vacancy-ordered double perovskite cesium tin(IV) chloride was studied in DFT (PBE), where its static dielectric constant ε0 equals 7.